DFT results

| Compound | Space group | Case | Method | Maximum long-time d-shell magnetic moment in the paramagnetic phase [μ_B] | Highest instantaneous on-site magnetic moment of the d electrons [μ_B] |
|---|---|---|---|---|---|
| rhombohedral YCrF₆ | R3̄ | under biaxial strain of -3% in the (0001) plane | PBEsol+DMFT | 2.933 | 3.016 |